Formula; Symmetry; Case; Theory; Remark; Bond length d of the most stretched Co–Co pair at a tensile strain of 12.5% [Å]; Bond length d of the most stretched Co–Co pair at a tensile strain of 15% [Å]; Bond length d of the most stretched Co–Co pair at a tensile strain of 17.5% [Å]; Bond length d of the most stretched Co–Co pair at a tensile strain of 20% [Å]; Bond length d of the most stretched Co–Co pair at a tensile strain of 22.5% [Å]; Bond length d of the most stretched Co–Co pair at a tensile strain of 25% [Å]
cobalt (Co); P63/mmc; stretched along [0001] with all other stress components relaxed to a constant 4 GPa hydrostatic pressure, stress and strain in excess of their hydrostatic values; GGA-PBEsol; past the first instability in PBEsol; 2.617; 2.657; 2.697; 2.738; 2.779; 2.821